LAK predicts that CaCrO₄ (Imma) has a harmonic mean of the directional hole effective masses of 2.620 m₀.
r2SCAN+D3(BJ) gives RbAs₄N₃O₆ (P6/mmm) (using the KAs₄N₃O₆ cell parameters) a calculated lowest direct band-gap energy E_dir of 3.727 eV.